Computed values

[r2SCAN+rVV10 on rescaled r2SCAN geometries] IrSi [Pnma], F trapped at a vacancy of Ir (remark: not checked against measurements): log₁₀ c_v for 50% F trapping at 100 °C (c_v in vacancies per host atom) = -33.2, log₁₀ c_v for 50% F trapping at 400 °C (c_v in vacancies per host atom) = -18.4, log₁₀ c_v for 50% F trapping at 800 °C (c_v in vacancies per host atom) = -11.6